dimerized Si(100)-(2×1) with one terminal Si-F bond per dimer atom, etch step (*Si)SiF3 + HCl(g) → *SiH + SiClF3(g) (HCl breaking the last Si-Si back bond; once the site has reacted with 2 F2), simulation cell of 1.18 nm² by rev-vdW-DF2//r2SCAN+rVV10 (remark: r2SCAN+rVV10 missed its lab check on barriers) → E(TS) − E(adsorbed reactants) 1.57 eV, E(TS) − E(separated reactants) 1.43 eV, max(E_later − E_earlier) over all pairs of states on the reaction pathway, desorption included 1.57 eV
α-cristobalite SiO2(101) with 4.9 single silanols per nm², reaction O-Si(nPr)Cl2* + H → O-SiCl2* + C3H8 (ligand's removal by a hydrogen atom; following O-H* + Si(nPr)Cl3 → O-Si(nPr)Cl2* + HCl; the grafted Si is bonded to one O of the surface), 1.63 nm² cell by rev-vdW-DF2//r2SCAN+rVV10 (remark: not checked against measurements) → surface reaction barrier from the adsorbed reactant, E_act 0.85 eV, apparent activation energy (TS relative to the separated reactants) 0.83 eV, reverse barrier from an intermediate 1.69 eV, max(E_j − E_i) over all states i and later states j of the reaction path, including the desorbed state 0.85 eV